Compound  Symmetry  System  Theory  Result  experiment
cubic perovskite SrSiO3  -  pressurized to 15 GPa  AM05  frequency of the lowest Γ-point optical mode (negative values denote imaginary frequencies) 274.1 cm⁻¹; ε∞ (isotropic average) 3.904; long-wavelength index of refraction (isotropic average) 1.976; linear birefringence (e-ray index minus o-ray index) 0.000  SrSiO3 (monoclinic) at ambient pressure: refractive index = 1.599 (at 589 nm, smaller of two listed indices)
strontium lead hafnium oxide SrPbHf2O6  Imm2  +1% [001] uniaxial strain  r2SCAN meta-GGA  frequency of the lowest Γ-point optical mode (negative values denote imaginary frequencies) 38.90 cm⁻¹; ε∞ (isotropic average) 4.895; long-wavelength index of refraction (isotropic average) 2.212  -
Fe-Co compound Fe2Co  P-3m1  (0001) biaxial strain, ε = -1.5%  HSE06 hybrid DFT  calculated bandgap 0.00 eV  -
gallium selenide GaSe  C2/m  -  r2SCAN+D3(BJ)  density ρ 5.018 g/cc; mean nearest-neighbor separation 2.441 Å; average distance d_avg from Se to the 3 nearest atoms 2.458 Å  GaSe (hexagonal, layered): density = 5.03 g/cm³